Compound, Space group, Theory, Remark, Excess enthalpy over a mechanical mixture of I41/amd PdAg and I41/amd PtAg [meV per atom]
PdPtAg₂ intermetallic, F222, LDA, doubtful: it includes the strain energy of another functional's geometry, 0.244